Computed values

crystal; symmetry; theory; γ_surf [J/m²]
NiZr2N3(10-1) slab; P21/m; r2SCAN meta-GGA; 1.3